Ba3V2O8(01-12) on SrTiO3(110) was studied in r²SCAN+rVV10 with HSE06 band edges, where its VBM of Ba3V2O8 relative to SrTiO3 equals -0.602 eV and its CBM of Ba3V2O8 relative to SrTiO3 equals 1.40 eV.
InP(110) on DyCl3(010) was studied in r²SCAN+rVV10 with HSE06 band edges (remark: 4f levels left out), where its VBM of InP relative to DyCl3 equals 2.97 eV and its CBM of InP relative to DyCl3 equals -0.429 eV.
LiNbO2(0001) on KAlF4(102) was studied in r²SCAN+rVV10 with HSE06 band edges, where its VBM of LiNbO2 relative to KAlF4 equals 8.06 eV and its CBM of LiNbO2 relative to KAlF4 equals 0.719 eV.
Within r²SCAN+rVV10 with HSE06 band edges, Cu2ZnGeS4(103) on CuInS2(103), fit 2 is found to have a VBM of Cu2ZnGeS4 relative to CuInS2 of 0.0684 eV and a CBM of Cu2ZnGeS4 relative to CuInS2 of 0.542 eV.
TlSbTe2(10-14) on CdTe(110) was studied in r²SCAN+rVV10 with HSE06 band edges, where its VBM of TlSbTe2 relative to CdTe equals 0.747 eV and its CBM of TlSbTe2 relative to CdTe equals -0.433 eV.
I41/a BaWO4(001) on Cmcm Sr3Sn2O7(100) was studied in r²SCAN+rVV10 with HSE06 band edges, where its VBM of BaWO4 relative to Sr3Sn2O7 equals -1.21 eV and its CBM of BaWO4 relative to Sr3Sn2O7 equals 0.872 eV.
Within r²SCAN+rVV10 with HSE06 band edges, I41/amd HfSiO4(110) on P2/c YTaO4(010) is found to have a VBM of HfSiO4 relative to YTaO4 of -0.394 eV and a CBM of HfSiO4 relative to YTaO4 of 1.26 eV.
GdAlO3(100) on tetragonal HfO2(001), fit 4 was studied in r²SCAN+rVV10 with HSE06 band edges (remark: 4f levels left out), where its VBM of GdAlO3 relative to HfO2 equals 0.0584 eV and its CBM of GdAlO3 relative to HfO2 equals 0.590 eV.
RbYS2(10-14) on MoO3(100) was studied in r²SCAN+rVV10 with HSE06 band edges, where its VBM of RbYS2 relative to MoO3 equals 2.65 eV and its CBM of RbYS2 relative to MoO3 equals 2.66 eV.
Within r²SCAN+rVV10 with HSE06 band edges, ZrSe2(0001) on OsSb2(010) is found to have a VBM of ZrSe2 relative to OsSb2 of 0.240 eV and a CBM of ZrSe2 relative to OsSb2 of 0.201 eV.
Within r²SCAN+rVV10 with HSE06 band edges, CsAu(100) on Si(100) is found to have a VBM of CsAu relative to Si of -0.518 eV and a CBM of CsAu relative to Si of -0.564 eV.
Cu2CdSnTe4(101) on ZnO(11-20) was studied in r²SCAN+rVV10 with HSE06 band edges, where its VBM of Cu2CdSnTe4 relative to ZnO equals 1.47 eV and its CBM of Cu2CdSnTe4 relative to ZnO equals -0.543 eV.
Pnna GeAsSe(001) on F-43m LiZnN(110) was studied in r²SCAN+rVV10 with HSE06 band edges, where its VBM of GeAsSe relative to LiZnN equals -1.29 eV and its CBM of GeAsSe relative to LiZnN equals -0.911 eV.
R3m BaTiO3(11-20) on Fm-3m Li3Sb(110) was studied in r²SCAN+rVV10 with HSE06 band edges, where its VBM of BaTiO3 relative to Li3Sb equals -3.33 eV and its CBM of BaTiO3 relative to Li3Sb equals -0.694 eV.
AlF3(01-12) on InGaZnO4(11-20) was studied in r²SCAN+rVV10 with HSE06 band edges, where its VBM of AlF3 relative to InGaZnO4 equals -4.06 eV and its CBM of AlF3 relative to InGaZnO4 equals 3.70 eV.
Within r²SCAN+rVV10 with HSE06 band edges, LaCuO2(01-12) on tetragonal BaTiO3(100) is found to have a VBM of LaCuO2 relative to BaTiO3 of 1.41 eV and a CBM of LaCuO2 relative to BaTiO3 of 1.94 eV.
Within r²SCAN+rVV10 with HSE06 band edges, MgMoN2(0001) on SrCaSi(101), fit 2 is found to have a VBM of MgMoN2 relative to SrCaSi of 0.0193 eV and a CBM of MgMoN2 relative to SrCaSi of 0.457 eV.
Within r²SCAN+rVV10 with HSE06 band edges, Ge2As2Te5(0001) on InP(111)A, fit 2 is found to have a VBM of Ge2As2Te5 relative to InP of -0.0363 eV and a CBM of Ge2As2Te5 relative to InP of -0.966 eV.
Within r²SCAN+rVV10 with HSE06 band edges, CaTiO3(010) on CaMnO3(010) is found to have a VBM of CaTiO3 relative to CaMnO3 of -0.127 eV and a CBM of CaTiO3 relative to CaMnO3 of 1.89 eV.
I4/mmm Bi2O2Se(103) on Ibam SiS2(110) was studied in r²SCAN+rVV10 with HSE06 band edges, where its VBM of Bi2O2Se relative to SiS2 equals 1.52 eV and its CBM of Bi2O2Se relative to SiS2 equals -1.41 eV.
As2SO6(001) on Ca2Ge(001) was studied in r²SCAN+rVV10 with HSE06 band edges, where its VBM of As2SO6 relative to Ca2Ge equals -2.80 eV and its CBM of As2SO6 relative to Ca2Ge equals 2.23 eV.
P63/mmc Na3Sb(10-10) on F-43m BeS(110) was studied in r²SCAN+rVV10 with HSE06 band edges, where its VBM of Na3Sb relative to BeS equals 2.74 eV and its CBM of Na3Sb relative to BeS equals -0.446 eV.
Within r²SCAN+rVV10 with HSE06 band edges, NdSF(001) on CaS(100), fit 2 (remark: 4f levels left out) is found to have a VBM of NdSF relative to CaS of -1.32 eV and a CBM of NdSF relative to CaS of -2.66 eV.
Within r²SCAN+rVV10 with HSE06 band edges, monoclinic BiVO4(010) on SrSb2O6(10-12) is found to have a VBM of BiVO4 relative to SrSb2O6 of 0.863 eV and a CBM of BiVO4 relative to SrSb2O6 of -0.853 eV.
GdTaO4(001) on SrTiO3(110) was studied in r²SCAN+rVV10 with HSE06 band edges (remark: 4f levels left out), where its VBM of GdTaO4 relative to SrTiO3 equals -0.810 eV and its CBM of GdTaO4 relative to SrTiO3 equals 1.46 eV.
ZnRh2O4(100) on Si(100) was studied in r²SCAN+rVV10 with HSE06 band edges, where its VBM of ZnRh2O4 relative to Si equals -1.47 eV and its CBM of ZnRh2O4 relative to Si equals 0.347 eV.
Fdd2 Sr3P4(100) on P-3m1 CaMg2N2(0001), fit 2 was studied in r²SCAN+rVV10 with HSE06 band edges, where its VBM of Sr3P4 relative to CaMg2N2 equals -0.231 eV and its CBM of Sr3P4 relative to CaMg2N2 equals -2.04 eV.
Within r²SCAN+rVV10 with HSE06 band edges, PrOCl(001) on MoSe2(0001) (remark: 4f levels left out) is found to have a VBM of PrOCl relative to MoSe2 of -2.60 eV and a CBM of PrOCl relative to MoSe2 of 1.89 eV.
Within r²SCAN+rVV10 with HSE06 band edges, KBr(110) on InP(110) is found to have a VBM of KBr relative to InP of -2.20 eV and a CBM of KBr relative to InP of 1.94 eV.
Within r²SCAN+rVV10 with HSE06 band edges, hexagonal MoTe2(0001) on LaYO3(110) is found to have a VBM of MoTe2 relative to LaYO3 of 0.995 eV and a CBM of MoTe2 relative to LaYO3 of -4.15 eV.
CuInS2(110) on La3TaO7(001) was studied in r²SCAN+rVV10 with HSE06 band edges, where its VBM of CuInS2 relative to La3TaO7 equals 2.44 eV and its CBM of CuInS2 relative to La3TaO7 equals -1.30 eV.
Within r²SCAN+rVV10 with HSE06 band edges, P63/mmc Al5C3N(0001) on R3m MoS2(0001) is found to have a VBM of Al5C3N relative to MoS2 of 0.472 eV and a CBM of Al5C3N relative to MoS2 of 1.36 eV.